DFT results

* β-Si3N4 (P63/m), Al on Si's site, in its lowest form at each charge: r2SCAN meta-GGA (remark: not checked against measurements) P_min (q = -1, EF at VBM), lowest principal value of the elastic dipole tensor Pij (P > 0 for expansion) 5.5 eV, elastic dipole P_mid (intermediate eigenvalue, positive for outward expansion of the crystal), charge -1, EF = VBM 8.0 eV, highest elastic dipole principal value for the defect with charge -1, Fermi level at the top of the valence band (expansion positive) 9.1 eV
* zinc blende Si0.5Ge0.5, V_Ge, ordered alloy, lowest-energy configuration for each charge state: HSE06 hybrid DFT (remark: the same atoms are lower as another defect; the spin is unsure; not checked against measurements) lowest eigenvalue of the elastic dipole tensor in charge state 0 (positive for lattice expansion) -20.3 eV, middle principal value of the elastic dipole tensor Pij at q = 0 (positive = expands the crystal) -20.3 eV, largest eigenvalue of the defect force-dipole tensor at charge 0 (positive when the defect expands the lattice) -0.3 eV
* C54 TiSi2 (#70), Mg_Ti: RPBE (remark: not checked against measurements) lowest principal elastic dipole moment (positive sign: defect expands the lattice) 2.6 eV, second-largest principal component of the elastic dipole tensor (positive if the defect expands the lattice) 4.7 eV, maximum eigenvalue of the elastic dipole tensor Pij (positive = expansive) 8.6 eV
* α-Al2O3, Cd_Al, global-minimum configuration found for each charge state: HSEsol (remark: the supercell may bias an open shell's anisotropy; not checked against measurements) lowest eigenvalue of the elastic dipole tensor in charge state 0 (positive for lattice expansion) 13.8 eV, middle principal value of the elastic dipole tensor Pij at q = 0 (positive = expands the crystal) 18.0 eV, largest eigenvalue of the defect force-dipole tensor at charge 0 (positive when the defect expands the lattice) 20.6 eV
* cassiterite (SnO2), N_O-V_O complex, lowest-energy structure on the migration pathway: DFT (PBEsol) (remark: a rival form or path lies close; not checked against measurements) P_min (q = +1, EF at VBM), lowest principal value of the elastic dipole tensor Pij (P > 0 for expansion) -2.1 eV, elastic dipole P_mid (intermediate eigenvalue, positive for outward expansion of the crystal), charge +1, EF = VBM 6.1 eV, highest elastic dipole principal value for the defect with charge +1, Fermi level at the top of the valence band (expansion positive) 7.7 eV
* face-centered cubic Au, Ru_Au-V_Au complex, lowest-energy structure on the migration pathway: r2SCAN meta-GGA (remark: a rival form or path lies close; the same calculation in PBEsol missed its lab check) lowest principal elastic dipole moment (positive sign: defect expands the lattice) -10.1 eV, second-largest principal component of the elastic dipole tensor (positive if the defect expands the lattice) -9.8 eV, maximum eigenvalue of the elastic dipole tensor Pij (positive = expansive) -9.8 eV
* bixbyite In2O3 (#206), Pt_i, lowest-energy structure on the migration pathway: r2SCAN meta-GGA (remark: depends on the cell's size; not checked against measurements) P_min (q = +2, EF at VBM), lowest principal value of the elastic dipole tensor Pij (P > 0 for expansion) 7.6 eV, elastic dipole P_mid (intermediate eigenvalue, positive for outward expansion of the crystal), charge +2, EF = VBM 13.1 eV, highest elastic dipole principal value for the defect with charge +2, Fermi level at the top of the valence band (expansion positive) 29.9 eV
* cubic diamond (C), Fe_i, lowest-energy structure on the migration pathway: HSE06 hybrid DFT (remark: a rival form or path lies close; the same calculation in r2SCAN missed its lab check) lowest eigenvalue of the elastic dipole tensor in charge state 0 (positive for lattice expansion) 19.7 eV, middle principal value of the elastic dipole tensor Pij at q = 0 (positive = expands the crystal) 39.3 eV, largest eigenvalue of the defect force-dipole tensor at charge 0 (positive when the defect expands the lattice) 73.7 eV
* θ-Al2Cu, Nb_Al: r2SCAN meta-GGA (remark: not checked against measurements) lowest principal elastic dipole moment (positive sign: defect expands the lattice) -1.7 eV, second-largest principal component of the elastic dipole tensor (positive if the defect expands the lattice) 0.7 eV, maximum eigenvalue of the elastic dipole tensor Pij (positive = expansive) 5.0 eV
* HfSiO4 (#141), N_O, global-minimum configuration found for each charge state: r2SCAN meta-GGA (remark: not checked against measurements) P_min (q = -1, EF at VBM), lowest principal value of the elastic dipole tensor Pij (P > 0 for expansion) 3.4 eV, elastic dipole P_mid (intermediate eigenvalue, positive for outward expansion of the crystal), charge -1, EF = VBM 4.1 eV, highest elastic dipole principal value for the defect with charge -1, Fermi level at the top of the valence band (expansion positive) 7.4 eV
* monoclinic HfO2, Ni_Hf, global-minimum configuration found for each charge state: DD-r2SCAN (remark: the supercell may bias an open shell's anisotropy; not checked against measurements) P_min (q = -2, EF at VBM), lowest principal value of the elastic dipole tensor Pij (P > 0 for expansion) -4.2 eV, elastic dipole P_mid (intermediate eigenvalue, positive for outward expansion of the crystal), charge -2, EF = VBM 1.7 eV, highest elastic dipole principal value for the defect with charge -2, Fermi level at the top of the valence band (expansion positive) 8.8 eV
* sinoite (Si2N2O), Ti_Si, global-minimum configuration found for each charge state: r2SCAN meta-GGA (remark: the supercell may bias an open shell's anisotropy; not checked against measurements) P_min (q = -1, EF at VBM), lowest principal value of the elastic dipole tensor Pij (P > 0 for expansion) 6.4 eV, elastic dipole P_mid (intermediate eigenvalue, positive for outward expansion of the crystal), charge -1, EF = VBM 13.0 eV, highest elastic dipole principal value for the defect with charge -1, Fermi level at the top of the valence band (expansion positive) 16.6 eV